Simulation summary

the reaction Zn(C2H5)2* → Zn(C2H5)* + C2H5* on Ru(0001) precovered with 9.8 O per nm² (1.02 nm² cell) was studied in harmonic transition-state theory on optB88-vdW//rev-vdW-DF2 (remark: the same calculation in rev-vdW-DF2 missed its lab check on clean surfaces' barriers; any barrier to entering the layer is left out; may be too fast, as any rise to the separated fragments isn't counted), where its log10 of the reactive sticking coefficient at 300 °C, neglecting site blocking by the layer equals 0.0.
the reaction Ni(CO)4* → Ni(CO)3* + CO* on Ni-terminated δ-Ni2Si(100) (axes b < a < c) precovered with 13.4 Si per nm² (surface cell area 1.05 nm²) was studied in harmonic transition-state theory on r2SCAN+rVV10//rev-vdW-DF2 (remark: the same calculation in rev-vdW-DF2 missed its lab check on clean surfaces' barriers; may be too fast, as any rise to the separated fragments isn't counted), where its log10 of the reaction probability per gas-surface collision at 300 °C equals 0.0.
Within harmonic transition-state theory on rev-vdW-DF2, the reaction Ir(hfac)(CO)₂* → Ir(CF₃C(O)CC(CF₃)O)(CO)₂* + H* on Ir(111) precovered with 4.3 C₂H₅ per nm² (1.61 nm² cell, hfac: hexafluoroacetylacetonate) (remark: this method missed its lab check on clean surfaces' barriers; the barrier may be too high, as the path starts above the reactants' lowest state; any barrier to entering the layer is left out; may be too fast, as any rise to the separated fragments isn't counted) is found to have a log10 of the reactive sticking coefficient at 300 °C, neglecting site blocking by the layer of -3.6.
Within harmonic transition-state theory on r2SCAN+rVV10//rev-vdW-DF2, the reaction MoI4* → MoI3* + I* on Si-terminated tetragonal MoSi2(112) precovered with 16.9 Si per nm² (1.24 nm² cell) (remark: the same calculation in rev-vdW-DF2 missed its lab check on clean surfaces' barriers; the layer has a lower arrangement that the search missed; the surface itself rearranges; counts from the reactant's rearranged layer; may be too fast, as any rise to the separated fragments isn't counted) is found to have a log10 of the reaction probability per gas-surface collision at 300 °C of 0.0.
the elementary reaction Mo(C₆H₆)₂(ads) → Mo(cyclo[CCHCHCHCHCH])(C₆H₆)(ads) + H(ads) on Mo(321) bearing 6.6 pre-adsorbed CO per nm² (surface cell area 1.67 nm²) was studied in harmonic transition-state theory on rev-vdW-DF2 (remark: this method missed its lab check on clean surfaces' barriers; may be too fast, as any rise to the separated fragments isn't counted), where its log10 of the reactive sticking coefficient at 300 °C, neglecting site blocking by the layer equals 0.0.
Within harmonic transition-state theory on rev-vdW-DF2, the dissociation of adsorbed CH₃CH(CH₃)OH into adsorbed CH₃C(CH₃)OH and H on F-precovered Rh(111) (9.9 F atoms per nm²) (surface cell area 1.01 nm²) (remark: this method missed its lab check on clean surfaces' barriers; the barrier may be too high, as the path starts above the reactants' lowest state; any barrier to entering the layer is left out; only an estimate, as no saddle converged; may be too fast, as any rise to the separated fragments isn't counted) is found to have a log10 of the reactive sticking coefficient at 300 °C, neglecting site blocking by the layer of -0.4.
the dissociation of adsorbed Co(CO)₃(NO) into adsorbed Co(CO)₂(NO) and CO on Si-terminated CoSi₂(111) with 8.1 preadsorbed H atoms per nm² (surface cell area 1.12 nm²) was studied in harmonic transition-state theory on optB88-vdW//rev-vdW-DF2 (remark: the same calculation in rev-vdW-DF2 missed its lab check on clean surfaces' barriers; counts from the reactant's rearranged layer; the top may be too high, as its layer is in a higher form than the reactant's; any barrier to entering the layer is left out; may be too fast, as any rise to the separated fragments isn't counted), where its log10 of the reactive sticking coefficient at 300 °C, neglecting site blocking by the layer equals -6.9.
the elementary step RuCl₂(CO)₃* → RuCl(CO)₃* + Cl* on RuAl(100) (Al termination) with CH₃CH(CH₂)CH₃ pre-adsorbed at 1.9 per nm² (surface cell area 1.07 nm²) was studied in harmonic transition-state theory on RPBE//rev-vdW-DF2 (remark: no saddle was found on the path; may be too fast, as any rise to the separated fragments isn't counted), where its log10 of the reactive sticking coefficient at 300 °C, neglecting site blocking by the layer equals 0.0.
Within harmonic transition-state theory on rev-vdW-DF2, the reaction TiCpCl3* → TiCpCl2* + Cl* on Al-terminated γ-TiAl(110) precovered with 7.3 CH3 per nm² (surface cell area 1.37 nm²) (remark: this method missed its lab check on clean surfaces' barriers; the surface itself rearranges; counts from the reactant's rearranged layer; any barrier to entering the layer is left out; may be too fast, as any rise to the separated fragments isn't counted) is found to have a log10 of the reactive sticking coefficient at 300 °C, neglecting site blocking by the layer of -7.6.
the reaction Ni(dmap)2* → Ni(dmap)* + dmap* on Al/Ni-terminated NiAl(110) precovered with 4.9 C2H5 per nm² (1.64 nm² cell, dmap: 1-dimethylamino-2-propoxide) was studied in harmonic transition-state theory on r2SCAN+rVV10//rev-vdW-DF2 (remark: the same calculation in rev-vdW-DF2 missed its lab check on clean surfaces' barriers; the layer rearranges into a higher form than its reference, and a lower one may exist; any barrier to entering the layer is left out; the saddle is mainly another motion than the bond's breaking; may be too fast, as any rise to the separated fragments isn't counted; DFT didn't follow the whole path), where its log10 of the reactive sticking coefficient at 300 °C, neglecting site blocking by the layer equals -4.4.
I loss from adsorbed AlI₃ to give AlI₂* and I* on the Al/Ir termination of IrAl(110) after preadsorption of 2.9 PF₃/nm² (surface cell area 1.02 nm²) was studied in harmonic transition-state theory on r2SCAN+rVV10//rev-vdW-DF2 (remark: the same calculation in rev-vdW-DF2 missed its lab check on clean surfaces' barriers; the saddle has no imaginary mode on a rigid slab; the layer rearranges into a higher form than its reference, and a lower one may exist; may be too fast, as any rise to the separated fragments isn't counted), where its log10 of the reactive sticking coefficient at 300 °C, neglecting site blocking by the layer equals 0.0.
Within harmonic transition-state theory on r2SCAN+rVV10//rev-vdW-DF2, the dissociation of adsorbed Co(CO)₃(NO) into adsorbed Co(CO)₃ and NO on mixed Co/Si-terminated CoSi(100) precovered with 20.5 cobalt atoms per nm² (surface cell area 1.17 nm²) (remark: the same calculation in rev-vdW-DF2 missed its lab check on clean surfaces' barriers; the energy of spin polarization is rev-vdW-DF2's; the slab's lower magnetic state isn't used; may be too fast, as any rise to the separated fragments isn't counted) is found to have a log10 of the reaction probability per gas-surface collision at 300 °C of 0.0.